Computed values

Q: What does SevenNet-l3i5+D3(BJ) (machine-learned potential) give for rhombohedral BaTiO3?
A: The energy relative to the Amm2 phase is -0.30 meV atom⁻¹.

Task: estimate the PBE result for cubic PbZrO3 (space group Pm-3m).
Answer: energy relative to the Amm2 phase 33.72 meV atom⁻¹